crystal & space group & system & functional & remark & result \\
\hline
amorphous ternary oxide containing indium and gallium in a mole ratio of 3 to 1 & - & O atom (bonded to 3 In; 3.25 Å from the defect) at an O vacancy (charge +2; the missing O was bonded to 2 In and 2 Ga; nearest metals In at 2.2 Å, Ga at 2.4 Å, In at 2.5 Å, Ga at 2.6 Å and Ga at 3.4 Å) & r2SCAN meta-GGA & such values missed their lab check; a learned potential made the glass; includes a lasting rearrangement of the glass & ¹⁷O quadrupolar coupling constant C_Q 3.91 MHz; asymmetry η$_Q$ of the quadrupole coupling tensor 0.64 \\
CCHCHCHC adsorbed on Ru(0001) already carrying 3.9 N adatoms per square nanometre & - & cell cross-section 1.02 nm^2 & RPBE//rev-vdW-DF2 & the same calculation in rev-vdW-DF2 missed its lab check on clean surfaces; the layer rearranges into a higher form than its reference, and a lower one may exist; the search may have missed a lower arrangement of the layer & energy of formation from CH$_4$(g) and H$_2$(g) 6.62 eV; weakening of adsorption relative to the clean surface (positive if weaker) 1.03 eV \\
4H-silicon carbide & - & silicon-on-carbon antisite complexed with a substitutional vanadium impurity at the silicon site, 4H polytype, charge +2, Cs symmetry, local vibrational mode: the 2nd highest of 5, mostly of atoms other than the defect's Si, in a phonon gap & r2SCAN meta-GGA & - & higher of the kinetic energy distribution (KED) fractions for the 2 carbon atoms 1.92 Å from the defect's silicon 0.25; mode kinetic energy fraction on the larger contributor of 2 nearby C atoms 0.22; mode KE fraction on one C at 1.92 Å from defect Si (lower of 2 values) 0.15; fraction of the mode's kinetic energy on a nearby C atom (smaller contribution of 2 such atoms) 0.08; fractional contribution of the defect's silicon atom to the kinetic energy of the mode 0.04 \\
W_2 cluster on a 1T-SnS$_2$ monolayer & - & lowest-energy configuration found, surface reaction allowed & HSE06+D3(BJ)//r²SCAN+rVV10 & the same calculation in r2SCAN+rVV10 missed its lab check; it reacts with the surface, and a lower structure may well be missing & average adatom–adatom binding energy per atom of the cluster, isolated-adatom reference (positive = attractive) 0.52 eV; binding energy per atom relative to free atoms (positive = bound) 6.94 eV \\
cubic diamond (carbon) & - & substitutional boron, charge-neutral paramagnetic centers with 1 unpaired electron, N$_{def}$ = 1×10^20 cm^-3 & HSE06 (partly with r²SCAN force constants) + T-matrix and Boltzmann transport & the same calculation in r2SCAN missed its lab check; leaves out scattering by the defect's spin or reorientation; the change in the bonds probably reaches beyond the atoms calculated; rough, as its electronic state depends on the k-points; the force constants are rough & LTC at room temperature with a 20 nm boundary MFP 72.2 W/(m K); LTC at room temperature with a 100 nm boundary MFP 247 W/(m K); LTC at room temperature with a 1000 nm boundary MFP 714 W/(m K) \\
trisilylamine adsorbed on AlN(0001), with NH2 on three in four of the top Al atoms and NH3 on the rest & - & not dissociated, surface concentration 1.00E14 cm-2 & rev-vdW-DF2//r²SCAN+rVV10 & not checked against measurements; the slab has an unscreened polarization field & E$_{slab}$+ads − E$_{slab}$ − E$_{ads}$,free -0.46 eV \\
amorphous Si$_3$N$_4$ with 4.3×10¹⁴ cm⁻² NH$_2$ and 4.3×10¹⁴ cm⁻² NH & - & H2O adsorbed on a full inhibitor layer of hexafluoroacetylacetone (enol) (bound by Hhfac + NH2* → C5HO2F6* + NH3; 1.7 per nm²), simulation cell cross-section 1.16 nm² & r²SCAN+rVV10 & this method missed its lab check on layers' densities and losses; one patch of a glass that a learned potential made; the slab has a lower form & energy of molecular adsorption, with negative values meaning bound -0.37 eV \\
the reaction COH* → CO* + H* on Al/Ir-terminated IrAl(110) & - & - & harmonic transition-state theory on optB88-vdW//rev-vdW-DF2 & the same calculation in rev-vdW-DF2 missed its lab check on barriers; the saddle is mainly another motion than the bond's breaking & log10 k$_{fwd}$ (s⁻¹) at 200 °C 5.1; log10 k$_{fwd}$ (s⁻¹) at 300 °C 6.6; log10 k$_{fwd}$ (s⁻¹) at 400 °C 7.6; log10(k$_{rev}$/s⁻¹) at 300 °C, per site at unit coverages -9.2 \\
Ir on Pt's site beside a vacancy of S in free-standing monolayer 1T-PtS2 & - & - & r²SCAN+rVV10 & such values missed their lab check & charge-state transition level (1−/2−) referenced to the VBM 2.84 eV; charge-state transition level (1−/2−) under the CBM -0.77 eV; (-1/-2) charge transition level relative to the vacuum level -3.84 eV \\
Al,Ta co-doped antipolar orthorhombic Pbca HfO$_2$ with 3.12% Al and 3.12% Ta on the cation sites & - & fully relaxed, single Hf$_{30}$AlTaO$_{64}$ SQS & HSE06 on r²SCAN+rVV10 geometries & not checked against measurements & calculated energy band gap (counting any defect levels) 5.3 eV \\
Co(0001) (clean surface) & - & ordered monolayer of the alkyne C6H10 (R-C≡CH → RCC* + ½ H2, R = butyl), areal density 5.44 nm⁻², 2-molecule supercell & BEEF-vdW on rev-vdW-DF2 geometries & not checked against measurements & grafting energy per molecule from the vapour onto the ungrafted surface (favourable when negative) -1.38 eV; φ (uncoated substrate) 5.14 eV \\
the gas-phase reaction cyclo[CH(SiI3)CHCHCHCH] → cyclo[CH(SiI2)CHCHCHCH] + I & - & - & optB88-vdW//PBE0-D3(BJ) & not checked against measurements & reaction enthalpy at 298 K 269.2 kJ/mol \\
GaN (gallium nitride) & - & interstitial manganese atom, chemical potentials referenced to the elemental phases & r²SCAN with HSE06 band edges & a lower state may be missing; not checked against measurements & formation energy for E$_F$ in the middle of the band gap 3.84 eV; favored charge state for the Fermi level at the gap center 2 e \\
H$_2$O$_2$-induced oxidation in water of the Ga–P linkage in a GaCl$_2$(H$_2$O)–PH$_2$ cluster representing GaP & - & 3 additional explicit water molecules, 1 M etchant, stepwise oxidation & ωB97M-V/C-PCM//B3LYP-D4 & this method missed its lab check; B3LYP-D4 and ωB97M-V disagree, so the saddle may be misplaced; probably too high, as this functional overestimates saddles with a long O-O bond; the metal has fewer neighbors than in many solids, so may react far more easily than its film; the metal may hold too few waters; ωB97M-V's barriers on metals are below measured ones & activation free energy at 25 °C (largest rise from the reactants or any earlier minimum) 99.1 kJ/mol; log10(k$_{Eyring}$/s⁻¹) per bond at 25 °C with 1 mol/L etchant -4.6 \\
the gas-phase dissociative electron attachment e⁻ + MnBr(CO)3 → MnBr(CO)2⁻ + CO & - & - & ωB97M-V//ωB97X-D3(BJ) & not checked against measurements; the double hybrid and the other functionals disagree; a ground state's spin is unsure; spin-contaminated & thermochemical threshold at 0 K -1.06 eV \\
α-Ga2O3 & R-3c & H on O's site, charge +1, no free-carrier scattering, 1e20 defects/cm³, averaged over directions & HSE06 (partly with r²SCAN force constants) + T-matrix and Boltzmann transport & the same calculation in r2SCAN missed its lab check on dopants that give free carriers; the defect's scattering is probably a little low & LTC at room temperature with a 20 nm boundary MFP 5.41 W/(m K); LTC at room temperature with a 100 nm boundary MFP 8.10 W/(m K); LTC at room temperature with a 1000 nm boundary MFP 11.6 W/(m K) \\
Y + Y system (two neutral atoms in free space) & - & lowest-energy electronic solution found, head-on encounter, energy as E$_{CM}$ & scalar-relativistic PBE0 & not checked against measurements & r$_{min}$(E = 1000 eV) 0.644 Å; r$_{min}$(E = 3000 eV) 0.4619 Å \\
sinoite (disilicon dinitride oxide) & - & interstitial boron atom & HSE06 hybrid DFT & a lower state may be missing; the host's gap may be too narrow; this method missed its lab check & charge-state transition level (3+/2+) referenced to the VBM 1.36 eV; charge-state transition level (3+/2+) under the CBM 5.23 eV; charge-state transition level (2+/1+) referenced to the VBM 1.88 eV; charge-state transition level (2+/1+) under the CBM 4.72 eV; charge-state transition level (1+/0) referenced to the VBM 2.51 eV; charge-state transition level (1+/0) under the CBM 4.08 eV \\
Si (silicon) & - & substitutional boron complexed with substitutional platinum, charge 0, spin 1/2, about C3v symmetry, nucleus: B with 3 Si at 2.06 to 2.07 Å and 1 Pt at 2.16 Å, part of the defect and with the most spin & HSE06 hybrid DFT & in a test radical the isotropic part was over 25% off the all-electron value & smallest-magnitude principal value of the ¹¹B hyperfine tensor 7.51 MHz; ¹¹B principal hyperfine component A$_2$ (intermediate in magnitude) 7.51 MHz; largest-magnitude principal value of A(¹¹B) 57.0 MHz; core-polarization contribution to the ¹¹B isotropic hyperfine coupling constant -23.1 MHz \\
isolated Ne⁰–Ir⁰ atom pair & - & lowest state found, classical two-body scattering using the repulsive portion of V(R), COM collision energy & scalar-relativistic LDA & not checked against measurements & diffusion cross-section Q⁽¹⁾ at E = 100 eV 3.33 Å²; diffusion cross-section Q⁽¹⁾ at E = 300 eV 2.03 Å²; diffusion cross-section Q⁽¹⁾ at E = 1000 eV 1.06 Å²; diffusion cross-section Q⁽¹⁾ at E = 3000 eV 0.531 Å² \\
Lu,Nb-codoped polar orthorhombic HfO$_2$ (Pca2₁) with 6.25% Lu and 6.25% Nb on the cation sites & - & fully relaxed, single Hf$_{28}$Lu$_2$Nb$_2$O$_{64}$ SQS & r2SCAN meta-GGA & not checked against measurements & mean optical dielectric constant 4.80 \\
one added water molecule (whole or as two hydroxyls) in amorphous In-Ga-Zn oxide (In:Ga:Zn = 3:1:1) & - & at a site beside a void where it rests at charge 0 as two hydroxyls, with O bonded to In at 2.15 Å, In at 2.19 Å, In at 2.23 Å, and O bonded to Ga at 2.14 Å, In at 2.25 Å, In at 2.32 Å, Fermi level at the conduction band minimum, against water vapour & HISS & a learned potential made the glass; not checked against measurements, and a related check on crystals missed; without dispersion; one site in one model & defect formation energy, q = 0 -1.32 eV \\
amorphous In-Ga-Zn-O (In:Ga:Zn = 5:1:3) & - & O atom (bonded to 3 In; 3.06 Å from the defect) at an O vacancy (charge 0; the missing O was bonded to 3 In; nearest metals In at 2.0 Å, Zn at 2.2 Å, In at 2.4 Å, In at 2.5 Å and In at 2.9 Å) & r2SCAN meta-GGA & not checked against measurements; a learned potential made the glass; the structure isn't a minimum in HSE06; it may ionize in a larger cell; with the core hole its sign may differ & initial-state ΔBE(O 1s) vs. the O mean in the defect-free film 0.23 eV; O 1s binding energy shift in the initial-state approximation, relative to the same atom without the defect 0.25 eV \\
W(110) (clean surface) & - & ordered monolayer of the sulfonic acid C10H5F17O3S (R-SO3H → RSO3* + ½ H2, R = 1H,1H,2H,2H-perfluorodecyl), areal density 3.54 nm⁻², 1-molecule supercell & optB88-vdW on rev-vdW-DF2 geometries & not checked against measurements; noisy by about 0.05 eV & φ (uncoated substrate) 5.06 eV \\
aqueous-phase Si-N cleavage by HF + H$_3$PO$_4$ in Si(NH$_2$)$_3$-NH$_2$ (SiN cluster model) & - & associative alternative to the most favorable pathway found, 1 M etchant as a preformed complex, 3 added explicit waters & r²SCAN-D4/SMD//B3LYP-D4 & this method missed its lab check; ωB97M-V's Si-N barriers are far below those from measured etch rates & activation free energy at 25 °C (largest rise from the reactants or any earlier minimum) 109.3 kJ/mol \\
Ga vacancy with added 2 H near the interface of amorphous SiO2 on amorphous InGaZnO4 (model 2) & - & depth in a-InGaZnO$_4$ = 2.4 Å, relative to interface 1 & HSE06 hybrid DFT & one site in one model; includes a wider rearrangement of the stack; not checked against measurements & dissociation energy into 2 separate interstitial H atoms 5.0 Å into amorphous InGaZnO$_4$ (positive if bound), Fermi level at the valence band maximum of amorphous InGaZnO$_4$ 0.05 eV \\
LaNi9Si2 & I41/amd & r2SCAN structure & r²SCAN + spin-orbit coupling + Boltzmann transport with a constant mean free path & the same calculation in r2SCAN missed its lab check; so anisotropic that a polycrystal's value can lie far from the mean & normal Hall coefficient at 295 K (low field along a, negative for n-type conduction) 1.33 ×10⁻¹⁰ m³/C; ordinary weak-field Hall coefficient at 295 K with the field along the c axis (negative for electron-like carriers) -2.94 ×10⁻¹⁰ m³/C; ordinary ⟨R$_H$⟩ (295 K, B → 0, orientation average) -0.090 ×10⁻¹⁰ m³/C \\
Si-O bond breaking by HF(aq) in SiO$_2$ modeled as a Si(OH)F$_2$-OSiH$_3$ cluster & - & 3 additional explicit water molecules, 1 M etchant, associative mechanism & ωB97M-V/SMD//B3LYP-D4 & this method missed its lab check; the change with temperature is unreliable & activation free energy at 80 °C (largest rise from the reactants or any earlier minimum) 45.2 kJ/mol; log10(k$_{Eyring}$/s⁻¹) per bond at 80 °C with 1 mol/L etchant 6.2 \\
non-crystalline SiO$_2$ with 1 mol of OH per 6 mol of Si (simulation cell Si$_{36}$O$_{75}$H$_6$) & - & one He atom, at one cell's lowest site, centred 3.2 Å from the nearest atom of the undisturbed glass, closest contacts He to O 3.20 Å and He to O 3.21 Å & r²SCAN+rVV10 & not checked against measurements; the glass is a bond-switching model & E$_{sol}$ (vs. free gas, < 0 if bound) -0.05 eV; ZPE correction to E$_{sol}$ 0.01 eV \\
amorphous In-Ga-Zn-O (In:Ga:Zn = 3:1:2) & - & Zn atom (bonded to 4 O; 3.71 Å from the defect) at an O vacancy holding one H (charge +1; as H on metal; the missing O was bonded to 3 In and 1 Ga; nearest metals In at 2.0 Å, In at 2.2 Å, In at 2.3 Å, Ga at 2.8 Å and Zn at 3.2 Å) & r2SCAN meta-GGA & not checked against measurements; a learned potential made the glass; without the cell's charged background, about 0.2 eV higher per unit of positive charge; with the core hole its sign may differ & initial-state ΔBE(Zn 1s) vs. the Zn mean in the defect-free film -0.04 eV; Zn 1s binding energy shift in the initial-state approximation, relative to the same atom without the defect 0.07 eV \\
the reaction HI* → H* + I* on Mo(110) precovered with 10.7 O per nm² & - & 1.12 nm² cell & r²SCAN+rVV10//rev-vdW-DF2 & the same calculation in rev-vdW-DF2 missed its lab check on clean surfaces' barriers; the layer rearranges into a lower form than its reference; the layer has a lower arrangement that the search missed; the saddle is mainly another motion than the bond's breaking & transition-state energy relative to the separately adsorbed products 2.22 eV \\
methylated amorphous SiO$_2$ with 2.8 × 10¹⁴ Si-CH$_3$/cm² and 1.4 × 10¹⁴ OH/cm² (SiOCH model) & - & reaction O-H* + CoCp2 → O-Co(C5H5)* + CpH (CoCp2 = bis(cyclopentadienyl)cobalt) at a full inhibitor layer of acetic acid (bound by AcOH + OH* → C2H3O2* + H2O; 0.7 per nm²), simulation cell cross-section 1.45 nm² & HSE06-D3(BJ)//r²SCAN+rVV10 & not checked against measurements; one patch of a glass that a learned potential made; the slab may have a lower form & reaction energy with the products still adsorbed, referenced to the separated reactants 0.36 eV \\